DFT results

* Ir(111)/PbWO4(001) stack: r2SCAN+rVV10 spacing 2.14 Å
* P63mc BeO(0001)A on R-3c Al2O3(01-12): r2SCAN+rVV10 with HSE06 band edges valence offset (film less substrate) -0.120 eV, conduction offset (film less substrate) 1.28 eV